| crystal | space group | system | method | remark | result |
|---|---|---|---|---|---|
| Ga2InP2As | Imm2, no. 44 | (010) surface, d_slab = 18.0 Å | HSE06@PBE | - | electron affinity 4.19 eV |
| Ca2CuO3 | Immm, no. 71 | (001) surface, d_slab = 12.0 Å | DFT (LDA) | - | surface energy 1.12 J/m2 |
| Ag3Pd | Pm-3m, no. 221 | (111) surface, d_slab = 7.1 Å | RPBE | doubtful: it includes the strain energy of another functional's geometry | surface energy 0.77 J/m2 |
| B1 LiCl | - | (001) surface, d_slab = 12.9 Å | DFT (PBEsol) | - | ionization energy 7.05 eV |